the reaction BHCl2* → BHCl* + Cl* on Ru(0001) was studied in harmonic transition-state theory on optB88-vdW//rev-vdW-DF2 (remark: the same calculation in rev-vdW-DF2 missed its lab check on barriers), where its lg(k_fwd/s⁻¹) at 200 °C equals 12.0, its lg(k_fwd/s⁻¹) at 300 °C equals 12.2, its lg(k_fwd/s⁻¹) at 400 °C equals 12.3, its base-10 logarithm of the per-site reverse rate constant in s⁻¹ at 300 °C and unit coverages equals 5.5 and its log10 of the reaction probability per incident gas molecule at 300 °C equals 0.0. Within harmonic transition-state theory on RPBE//rev-vdW-DF2, *COOH → *CO2 + *H over Mo(321) is found to have a lg(k_fwd/s⁻¹) at 200 °C of 5.7, a lg(k_fwd/s⁻¹) at 300 °C of 6.9, a lg(k_fwd/s⁻¹) at 400 °C of 7.7 and a base-10 logarithm of the per-site reverse rate constant in s⁻¹ at 300 °C and unit coverages of -2.4.